DFT results

ferroelectric o-phase (Pca21) ZrO2 (001) layer between two grounded N-terminated VN (111) contacts, 8 cation planes thick, rock-salt VN strained to fit the film, abrupt single-domain model, polarization counted from cubic fluorite, at the interface that the polarization points away from by r²SCAN+rVV10 (remark: not checked against measurements; the electrode is strained by up to 5.0%; an electrode reconstructed; the film reconstructed here) -> Zr(film)–V(electrode) contacts per unit interface area 16.3 per nm², shortest contact distance between film Zr and electrode V atoms 3.08 angstrom, avg. contact length, film Zr to electrode V 3.57 angstrom